Calculated properties

Calculations on SrAgAl [P-62m, no. 189] (with the lattice vectors of SrAgIn) with r2SCAN yield a mean distance to the nearest neighbour of 3.053 Å and a mean distance from the Al site to its 12 nearest neighbours of 3.318 Å.
Calculations on PdGe [Cmcm, no. 63] (with the lattice vectors of PdSb) with r2SCAN yield a mean distance to the nearest neighbour of 2.760 Å and a mean distance from the Ge site to its 6 nearest neighbours of 2.760 Å.
Calculations on RuAu5 [C2/m] with r2SCAN (remark: doubtful: the k-mesh, or the interpolation on it, may be too coarse) yield a mean distance to the nearest neighbour of 2.790 Å, a lattice constant a of 12.51 Å, a lattice constant b of 2.790 Å and a lattice constant c of 5.975 Å.
With PBEsol, we obtain for Cs4Hg4Tl4BiSb3 [R3m, no. 160] (with the lattice vectors of Cs4Na4Tl4BiSb3) a mean distance to the nearest neighbour of 3.207 Å and a mean distance from the Hg site to its first shell of neighbours of 3.198 Å.